First-principles data

Cs4RhAgC4 (P-3m1) was studied in DFT-PBEsol, where its mass per unit volume equals 4.568 g/cm³, its average distance from each atom to its closest neighbor equals 2.226 Å and its length of lattice vector a equals 5.620 Å.
A15 V₃Ge (#223) (-1.5% biaxial strain in the (001) plane) was studied in DFT-r2SCAN, where its mass per unit volume equals 7.144 g/cm³, its average distance from each atom to its closest neighbor equals 2.399 Å, its minimum distance from Ge to its nearest neighbors equals 2.621 Å, its d_max from Ge to its first coordination shell equals 2.662 Å and its strain along the (001) plane normal equals 1.458 %.